Calculated properties

H-terminated Ge(001)-(2×1), neutral Ga atom on Ge's site, surface supercell of 1.28 nm²
functional: HSE06-D3(BJ)//r²SCAN+rVV10
remark: r2SCAN+rVV10 missed its lab check
E_seg, 9th → 6th layer (negative if favorable): 0.02 eV
segregation energy from the ninth atomic layer to the top atomic layer, with that site's H gone to the gas as ½ H2 (negative if favourable): 0.03 eV

free pair of neutral scandium and selenium atoms, lowest state found, impact parameter b = 0, vs. Ecm
functional: scalar-relativistic LDA
remark: not checked against measurements
minimum interatomic separation R_min in a collision at 1 eV: 1.678 angstrom
minimum interatomic separation R_min in a collision at 3 eV: 1.627 angstrom
minimum interatomic separation R_min in a collision at 10 eV: 1.499 angstrom
minimum interatomic separation R_min in a collision at 30 eV: 1.297 angstrom
minimum interatomic separation R_min in a collision at 100 eV: 1.026 angstrom
minimum interatomic separation R_min in a collision at 300 eV: 0.777 angstrom

freestanding Hf0.5Zr0.5O2 membrane with (-111) faces and 2 cation layers, derived from the monoclinic P21/c polymorph, 4 H2O adsorbed on each side of the slab per 44 Å² cell, alternating Hf and Zr cation planes
functional: PBEsol on r²SCAN+rVV10 geometries
remark: not checked against measurements
energy measured from the monoclinic (P21/c) bulk and a reservoir of free H2O at 0 K: -345.3 meV per cation

bare TiN(100) surface, reaction [C2F3O2]* + Ru(EtCp)2 → EtCp* + [C2F3O2]Ru(EtCp)* (Ru(EtCp)2 = bis(ethylcyclopentadienyl)ruthenium) at a full inhibitor layer of CF3COOH (bound by CF3COOH → C2O2F3* + ½ H2; 5.6 per nm²), less one molecule per cell,, supercell area of 1.78 nm²
functional: r²SCAN+rVV10
remark: not checked against measurements; a lower path may exist; from a constrained structure, not a true saddle
energy of the transition state with respect to the separated reactants: 4.35 eV
activation barrier from the adsorbed state: 5.04 eV

gas-phase reaction Ge(OiPr)4 + HF → GeF(OiPr)3 + iPrOH
functional: PBE0-D3(BJ)
remark: not checked against measurements
molar enthalpy of reaction, Δ_rH_m, at 298 K: -19.0 kJ mol⁻¹
molar reaction entropy Δ_rS_m at 298 K and 1 bar: 59 J/(mol K)

interstitial H at the coincidence interface of B20 CoSi(001) with Ti(0001), most stable interstitial site, one solute atom per 1.15 nm², matched at 6:15 surface cells, rotated by 0°, Ti strained by 3.4% and -0.5%
functional: r2SCAN
remark: not checked against measurements; an idealized interface, with no sites tried inside the Ti; the partner has distorted; the host has moments that may be an artifact; the interface was relaxed in a higher electronic state
energy change on segregation from an interstitial site in bulk CoSi (negative if energetically favourable): -1.66 eV

bare Mo(110) slab, surface Mo atom (bonded to 10 Mo, and to C and O of the adsorbate; 0.1 Å above the adsorbate-free surface's top heavy atom) beside intact adsorbed acetone, coverage = 0.89/nm2
functional: RPBE ΔSCF on r²SCAN+rVV10 geometries
Fermi-referenced Mo 3d5/2 XPS binding energy calibrated to a single measured peak: 227.81 eV
Mo 3d5/2 relative binding energy (substrate line set to zero): -0.08 eV

(La, Nb)-codoped t-HfO2 (P42/nmc) with dopants on 6.25% and 6.25% of cation sites, respectively, relaxed lattice parameters and positions (zero stress), one Hf28La2Nb2O64 SQS, no configurational averaging
functional: r²SCAN+rVV10
remark: the tetragonal cell is distorted, and is tetragonal only on average
La effective coordination number: 7.7
average bond length lav of La: 2.412 angstrom
Hf effective coordination number: 6.6
average bond length lav of Hf: 2.137 angstrom
Nb effective coordination number: 4.4
average bond length lav of Nb: 1.922 angstrom

amorphous Al2O3 (7.2 OH/nm²) after the reaction O-H* + Ru(PhEt)(Et-chd) → O-Ru(PhEt)(Et-chd·H)*, reaction Ru(PhEt)(Et-chd·H)* + H2 → RuH(PhEt)* + Et-chd·H2, 1.11 nm² slab cell, gas phase at 10 Pa
functional: transition-state theory on r²SCAN+rVV10
remark: not checked against measurements; a higher saddle may lie on the way; a lower path may exist; its electronic state is in doubt; one patch of a glass that a learned potential made; the slab has a lower form; with estimated vibrations
log10(A / s⁻¹) for the reaction from the adsorbed state at 250 °C: 11.7
decadic logarithm of the rate coefficient in s⁻¹ for reaction out of the adsorbed state at 250 °C: -2.7

cubic CoSi (P213), randomly distributed Co_Si substitutional defects, 24% Si-site defects, equivalent to 12.0 in every 100 lattice sites, spins initialized ferromagnetically
functional: LDA on PBEsol geometries
Fermi-level DOS per atom: 0.92 states/(eV atom)

gaseous iPrOH, name: isopropanol
functional: ωB97M-V without VV10//ωB97X-D3(BJ)
magnitude of the dipole moment: 1.64 D
isotropic static electronic polarizability: 6.78 Å3

Ru in place of one Nb atom 2.2 Å below the Nb(110) surface
functional: RPBE on rescaled rev-vdW-DF2 geometries
remark: the same calculation in rev-vdW-DF2 missed its lab check on pure metals
formation energy of substitutional Ru on the Nb site (referenced to the elemental solids): -0.71 eV
impurity segregation energy, E(this site) − E(same site type 4.6 Å deep): 0.35 eV